DFT results

r2SCAN+rVV10 run on rhombohedral Ce1 K4 La3 S8 [R3̄m] finished: me* (DOS) = 1.5 m₀, electron effective density of states (Nc) at room temperature = 4.4e+19 cm^-3, separation between the lowest conduction band and the next one of the same spin = 0.00 eV, energy offset to the CBM of the other spin channel = 0.05 eV, mdh* = 17 m₀, effective DOS Nv (T = 300 K) = 1.7e+21 cm^-3